{"formula": "Sc5Si2Sb", "sg": "Fmmm", "case": "Ta substituting for Sc (4-fold site), 1 in 20", "xc": "hybrid DFT (HSE06)", "density of states within about 0.4 eV of the Fermi level [states/eV per atom]": 0.800}
{"formula": "(11-20)-oriented Y2CS surface", "sg": "P63/mmc, No. 194", "case": "9.2 Å film", "xc": "hybrid DFT (HSE06)", "calculated smallest direct gap [eV]": 0.773}